First-principles data

We ran LAK on r2SCAN geometries on an In atom (bonded to 5 O; 2.91 Å from the defect) at an O vacancy (charge 0; the missing O was bonded to 1 In, 1 Ga and 1 Zn; nearest metals Ga at 1.7 Å, Zn at 1.8 Å, Zn at 2.6 Å, In at 2.9 Å and Ga at 3.7 Å) in amorphous oxide with a metal composition of In:Ga:Zn = 2:1:2 (remark: such values missed their lab check, which had only other elements; a learned potential made the glass) and found that its C_Q(¹¹⁵In) is 208 MHz. When an In atom (bonded to 6 O; 2.82 Å from the defect) at interstitial H (charge +1; as a hydroxyl; nearest metals Ga at 2.4 Å, In at 2.8 Å, Ga at 2.8 Å, In at 3.0 Å and Ga at 3.1 Å) in In-Ga-O in the amorphous phase (In:Ga at. ratio 1:2) is calculated with LAK on r2SCAN geometries (remark: such values missed their lab check, which had only other elements; a learned potential made the glass), the C_Q(¹¹⁵In) is 188 MHz. When an In atom (bonded to 5 O; to 6 O without the defect; 3.91 Å from the defect) at interstitial H (charge +1; as a hydroxyl; nearest metals In at 2.5 Å, In at 2.6 Å, In at 2.7 Å, Ga at 2.8 Å and Ga at 2.8 Å) in In-Ga-O in the amorphous phase (In:Ga at. ratio 1:1) is calculated with HSE06 on r2SCAN geometries (remark: such values missed their lab check, which had only other elements; a learned potential made the glass; includes a lasting rearrangement of the glass), the C_Q(¹¹⁵In) is 329 MHz. When an In atom (bonded to 5 O at 2.05 to 2.24 Å) in amorphous In-Ga oxide (In:Ga = 2:1) (defect-free, quenched sample 5) is calculated with r2SCAN with semicore states (remark: such values missed their lab check, which had only other elements; a learned potential made the glass), the C_Q(¹¹⁵In) is 337 MHz. We ran HSE06 on r2SCAN geometries on an In atom (neighbours O at 2.06, 2.13, 2.13, 2.14 and 2.19 Å; nearest metal In at 3.13 Å; 2.26 Å from the defect) at an O vacancy (charge +2; the missing O was bonded to 2 In and 1 Ga; nearest metals Ga at 2.1 Å, In at 2.2 Å, In at 2.3 Å, In at 3.2 Å and Zn at 3.3 Å) in amorphous oxide with a metal composition of In:Ga:Zn = 3:1:1 (remark: such values missed their lab check, which had only other elements; a learned potential made the glass; includes a lasting rearrangement of the glass) and found that its C_Q(¹¹⁵In) is 318 MHz and its asymmetry parameter η of the electric field gradient tensor is 0.55. We ran LAK on r2SCAN geometries on an In atom (with a share of the trapped electrons; neighbours O at 2.07, 2.12 and 2.35 Å; nearest metal Zn at 2.63 Å; 3.38 Å from the defect) at interstitial H (charge -1; as a hydroxyl; nearest metals Zn at 2.4 Å, Zn at 2.5 Å, Zn at 2.6 Å, Zn at 2.8 Å and In at 3.3 Å) in In-Zn-O in the amorphous phase (In:Zn at. ratio 1:1) (remark: such values missed their lab check, which had only other elements; a learned potential made the glass; it may ionize in a larger cell; metals trap two of the electrons, and in HSE06 such forms are almost never as stable as charge +1; the sign means little, as η is near 1) and found that its C_Q(¹¹⁵In) is -375 MHz and its asymmetry parameter η of the electric field gradient tensor is 0.84. When an In atom (bonded to 6 O; 3.92 Å from the defect) at interstitial H (charge -1; as H on metal; nearest metals Zn at 1.8 Å, In at 1.8 Å, In at 2.7 Å, Zn at 3.3 Å and Zn at 3.3 Å) in amorphous oxide with a metal composition of In:Ga:Zn = 3:2:1 is calculated with r2SCAN meta-GGA (remark: such values missed their lab check, which had only other elements; a learned potential made the glass; usually not the lowest form at this charge), the C_Q(¹¹⁵In) is -317 MHz and the asymmetry parameter η of the electric field gradient tensor is 0.73. When an In atom (bonded to 5 O; 3.65 Å from the defect) at interstitial H (charge -1; as a hydroxyl; nearest metals In at 2.7 Å, Zn at 2.7 Å, Ga at 2.8 Å, Zn at 2.8 Å and Zn at 3.3 Å) in amorphous oxide with a metal composition of In:Ga:Zn = 5:1:6 is calculated with LAK on r2SCAN geometries (remark: such values missed their lab check, which had only other elements; a learned potential made the glass; it may ionize in a larger cell; metals trap two of the electrons, and in HSE06 such forms are almost never as stable as charge +1), the C_Q(¹¹⁵In) is 279 MHz. We ran LAK on r2SCAN geometries on an In atom (bonded to 5 O at 2.01 to 2.46 Å) in amorphous oxide with a metal composition of In:Ga:Zn = 1:4:1 (defect-free, quenched sample 5) (remark: such values missed their lab check, which had only other elements; a learned potential made the glass) and found that its C_Q(¹¹⁵In) is 387 MHz. When an In atom (bonded to 6 O; 3.88 Å from the defect) at an O vacancy (charge +2; the missing O was bonded to 2 In, 1 Ga and 1 Zn; nearest metals In at 2.3 Å, Zn at 2.3 Å, In at 2.9 Å, Ga at 2.9 Å and Ga at 3.4 Å) in amorphous oxide with a metal composition of In:Ga:Zn = 2:3:1 is calculated with LAK on r2SCAN geometries (remark: such values missed their lab check, which had only other elements; a learned potential made the glass), the C_Q(¹¹⁵In) is -145 MHz. When an In atom (bonded to 5 O; to 6 O without the defect; 2.16 Å from the defect) at an O vacancy with one H 2.9 Å away (charge -1; as H on metal; the missing O was bonded to 3 In and 1 Zn; the metals nearest to the vacant site are In at 1.9 Å, In at 2.1 Å, Zn at 2.2 Å, In at 2.2 Å and In at 3.6 Å) in amorphous In-Ga-Zn oxide (In:Ga:Zn = 4:1:1) is calculated with LAK on r2SCAN geometries (remark: such values missed their lab check, which had only other elements; a learned potential made the glass; it may ionize in a larger cell; metals trap two of the electrons, and in HSE06 such forms are almost never as stable as charge +1; the sign means little, as η is near 1), the C_Q(¹¹⁵In) is 138 MHz. When an In atom (bonded to 5 O; to 6 O without the defect; 2.44 Å from the defect) at an O vacancy holding one H (charge +1; as H on metal; the missing O was bonded to 1 In and 3 Zn; nearest metals Zn at 1.8 Å, Zn at 1.8 Å, Zn at 2.0 Å, In at 2.4 Å and Ga at 3.6 Å) in amorphous oxide with a metal composition of In:Ga:Zn = 1:1:4 is calculated with LAK on r2SCAN geometries (remark: such values missed their lab check, which had only other elements; a learned potential made the glass), the C_Q(¹¹⁵In) is -217 MHz. We ran LAK on r2SCAN geometries on an In atom (bonded to 5 O and 1 H; to 6 O without the defect; 2.16 Å from the defect) at an O vacancy holding two H (charge 0; as two H on metals; the missing O was bonded to 4 In; nearest metals In at 2.1 Å, In at 2.3 Å, In at 2.4 Å, In at 2.8 Å and Zn at 3.7 Å) in amorphous In-Zn oxide (In:Zn = 2:1) (remark: such values missed their lab check, which had only other elements; a learned potential made the glass; the sign means little, as η is near 1) and found that its C_Q(¹¹⁵In) is -269 MHz. We ran HSE06 on r2SCAN geometries on an In atom (bonded to 6 O; 3.40 Å from the defect) at interstitial H (charge -1; as a hydroxyl; nearest metals Zn at 2.4 Å, In at 2.6 Å, In at 2.7 Å, Ga at 2.9 Å and Zn at 2.9 Å) in amorphous oxide with a metal composition of In:Ga:Zn = 1:1:2 (remark: such values missed their lab check, which had only other elements; a learned potential made the glass; it may ionize in a larger cell; metals trap two of the electrons, and in HSE06 such forms are almost never as stable as charge +1; includes a lasting rearrangement of the glass; the sign means little, as η is near 1) and found that its C_Q(¹¹⁵In) is 227 MHz. We ran LAK on r2SCAN geometries on an In atom (with a share of the trapped electrons; neighbours O at 2.11, 2.15, 2.17 and 2.32 Å; nearest metal Ga at 2.62 Å; 2.23 Å from the defect) at an O vacancy (charge 0; the missing O was bonded to 2 In and 2 Ga; nearest metals Ga at 1.0 Å, Ga at 2.2 Å, In at 2.2 Å, In at 2.8 Å and Ga at 3.2 Å) in In-Ga-O in the amorphous phase (In:Ga at. ratio 1:5) (remark: such values missed their lab check, which had only other elements; a learned potential made the glass) and found that its C_Q(¹¹⁵In) is -262 MHz and its asymmetry parameter η of the electric field gradient tensor is 0.74. When an In atom (bonded to 6 O; to 5 O without the defect; 2.59 Å from the defect) at interstitial H (charge +1; as a hydroxyl; nearest metals In at 2.6 Å, In at 2.6 Å, In at 2.6 Å, In at 2.8 Å and In at 3.2 Å) in In-Ga-O in the amorphous phase (In:Ga at. ratio 3:1) is calculated with LAK on r2SCAN geometries (remark: such values missed their lab check, which had only other elements; a learned potential made the glass; includes a lasting rearrangement of the glass), the C_Q(¹¹⁵In) is 390 MHz. We ran HSE06 on r2SCAN geometries on an In atom (bonded to 5 O; 3.45 Å from the defect) at interstitial H (charge +1; as a hydroxyl; nearest metals In at 2.6 Å, In at 2.6 Å, In at 2.6 Å, In at 2.8 Å and In at 3.4 Å) in In-Zn-O in the amorphous phase (In:Zn at. ratio 5:1) (remark: such values missed their lab check, which had only other elements; a learned potential made the glass) and found that its C_Q(¹¹⁵In) is 188 MHz. We ran r2SCAN with semicore states on an In atom (bonded to 6 O at 2.06 to 2.49 Å) in amorphous oxide with a metal composition of In:Ga:Zn = 10:1:1 (defect-free, quenched sample 7) (remark: such values missed their lab check, which had only other elements; a learned potential made the glass) and found that its C_Q(¹¹⁵In) is -188 MHz. We ran r2SCAN with semicore states on an In atom (bonded to 6 O at 2.11 to 2.29 Å) in In-Zn-O in the amorphous phase (In:Zn at. ratio 1:2) (defect-free, quenched sample 6) (remark: such values missed their lab check, which had only other elements; a learned potential made the glass) and found that its C_Q(¹¹⁵In) is -149 MHz. When an In atom (bonded to 5 O; 3.90 Å from the defect) at an O vacancy with one H 2.3 Å away (charge -1; as H on metal; the missing O was bonded to 1 In, 1 Ga and 1 Zn; the metals nearest to the vacant site are Ga at 1.6 Å, In at 1.8 Å, Zn at 2.6 Å, Zn at 2.9 Å and Ga at 3.4 Å) in amorphous oxide with a metal composition of In:Ga:Zn = 2:1:1 is calculated with HSE06 on r2SCAN geometries (remark: such values missed their lab check, which had only other elements; a learned potential made the glass; metals trap two of the electrons, and in HSE06 such forms are almost never as stable as charge +1), the C_Q(¹¹⁵In) is -332 MHz. We ran LAK on r2SCAN geometries on an In atom (bonded to 6 O at 2.12 to 2.24 Å) in amorphous oxide with a metal composition of In:Ga:Zn = 1:3:2 (defect-free, quenched sample 6) (remark: such values missed their lab check, which had only other elements; a learned potential made the glass) and found that its C_Q(¹¹⁵In) is 135 MHz. When an In atom (bonded to 5 O; 3.48 Å from the defect) at interstitial H (charge -1; as a hydroxyl; nearest metals Ga at 2.6 Å, Ga at 2.7 Å, In at 2.9 Å, Ga at 3.0 Å and Ga at 3.4 Å) in amorphous InGaZnO4 is calculated with r2SCAN meta-GGA (remark: such values missed their lab check, which had only other elements; a learned potential made the glass; metals trap two of the electrons, and in HSE06 such forms are almost never as stable as charge +1; includes a lasting rearrangement of the glass), the C_Q(¹¹⁵In) is -144 MHz and the asymmetry parameter η of the electric field gradient tensor is 0.53. When an In atom (bonded to 6 O at 2.07 to 2.24 Å) in a-In₂O₃ (defect-free, quenched sample 7) is calculated with LAK on r2SCAN geometries (remark: such values missed their lab check, which had only other elements; a learned potential made the glass), the C_Q(¹¹⁵In) is 144 MHz. When an In atom (bonded to 5 O; to 4 O without the defect; 3.76 Å from the defect) at an O vacancy holding one H (charge -1; as H on metal; the missing O was bonded to 4 In; nearest metals In at 1.8 Å, In at 1.9 Å, In at 2.1 Å, In at 2.8 Å and Ga at 3.7 Å) in amorphous oxide with a metal composition of In:Ga:Zn = 5:1:3 is calculated with HSE06 on r2SCAN geometries (remark: such values missed their lab check, which had only other elements; a learned potential made the glass; it may ionize in a larger cell; metals trap two of the electrons, and in HSE06 such forms are almost never as stable as charge +1), the C_Q(¹¹⁵In) is 210 MHz. When an In atom (neighbours O at 2.08, 2.16, 2.20 and 2.29 Å; H at 1.79 Å; nearest metal In at 3.01 Å; 1.79 Å from the defect) at an O vacancy holding two H (charge 0; as two H on metals; the missing O was bonded to 4 In; nearest metals In at 2.1 Å, In at 2.2 Å, In at 2.5 Å, In at 2.5 Å and Ga at 3.6 Å) in amorphous oxide with a metal composition of In:Ga:Zn = 3:1:2 is calculated with HSE06 on r2SCAN geometries (remark: such values missed their lab check, which had only other elements; a learned potential made the glass), the C_Q(¹¹⁵In) is -238 MHz and the asymmetry parameter η of the electric field gradient tensor is 0.70. We ran r2SCAN meta-GGA on an In atom (bonded to 4 O; to 5 O without the defect; 2.23 Å from the defect) at an O vacancy (charge 0; the missing O was bonded to 2 In and 1 Ga; nearest metals Zn at 1.5 Å, Ga at 1.8 Å, In at 2.2 Å, In at 2.4 Å and In at 3.7 Å) in amorphous oxide with a metal composition of In:Ga:Zn = 1:2:1 (remark: such values missed their lab check, which had only other elements; a learned potential made the glass) and found that its C_Q(¹¹⁵In) is -252 MHz and its asymmetry parameter η of the electric field gradient tensor is 0.50. We ran HSE06 on r2SCAN geometries on an In atom (bonded to 5 O; 3.89 Å from the defect) at an O vacancy holding two H (charge 0; as two H on metals; the missing O was bonded to 1 In, 1 Ga and 2 Zn; nearest metals Ga at 1.6 Å, Zn at 1.9 Å, In at 2.5 Å, Zn at 2.7 Å and Zn at 3.4 Å) in amorphous oxide with a metal composition of In:Ga:Zn = 4:2:3 (remark: such values missed their lab check, which had only other elements; a learned potential made the glass) and found that its C_Q(¹¹⁵In) is 249 MHz.